First-principles data

We ran WC on a sheet of CdPb2Br6 (remark: doubtful: it includes the strain energy of another functional's geometry) and found that its mixing energy relative to isostructural PbBr2 and CdBr2 sheets is 5.768 meV atom⁻¹.